- NaLi3TiS4 (P-43m): DFT (PBEsol) incompressibility 24 GPa
- trigonal NaLiBe2P2 (P-3m1, No. 164): MACE-MPA-0 (machine-learned potential) incompressibility 60 GPa
- monoclinic InSiS3 (C2/m, No. 12): PET-MAD-S 1.6+D3(BJ) (machine-learned potential) incompressibility 36 GPa
- triclinic In2SnTe2S3 (P1, No. 1): r2SCAN meta-GGA incompressibility 15 GPa
- trigonal ordered CGe3.5Si1.5 (P3m1, No. 156): PET-OMat-S (machine-learned potential) incompressibility 79 GPa
- monoclinic MgZn2CdS3Se (Cm, No. 8): DFT (PBEsol) incompressibility 65 GPa
- rhombohedral KCoTe2 (R3m, No. 160): PET-OMat-S (machine-learned potential) incompressibility 37 GPa
- hexagonal Ba2CaCl6 (P-62m, No. 189): PBE0-1/3+SOC incompressibility 39 GPa
- BaErB2O6 (R-3): DFT (PBEsol) incompressibility 83 GPa
- CaLaPd2Sb2 (P-3m1): r2SCAN meta-GGA incompressibility 71 GPa
- TiNbC (R3m): PET-OMAD-S (machine-learned potential) incompressibility 165 GPa
- rhombohedral YAuO2 (R-3m, No. 166): DFT-LDA incompressibility 137 GPa
- trigonal CsLiPdF6 (P312, No. 149): DFT (PBEsol) incompressibility 25 GPa
- HfZrO (P3m1): MACE-MPA-0 (machine-learned potential) incompressibility 177 GPa
- tetragonal WRh (P4/nmm, No. 129): DFT-LDA incompressibility 330 GPa
- monoclinic SrH2PbO2Br2 (Cm, No. 8): DFT (PBEsol) incompressibility 30 GPa